DFT results

Calculations on a C atom (bonded to 2 H and 2 C) of intact adsorbed (3-aminopropyl)triethoxysilane on amorphous SiO2 with 4.1 F per nm² (coverage 0.69 per nm²) with r2SCAN+rVV10 (remark: one small patch, and a learned potential made the glass; the surface is metastable, as it has a lower form) yield a bonded C–H distance of 1.09 angstrom, a d_min(C–C) of 1.52 angstrom, a maximum bond distance r_max(C–C) of 1.54 angstrom and a vertical offset Δz from the highest non-H atom of the pre-adsorption surface of -1.7 angstrom.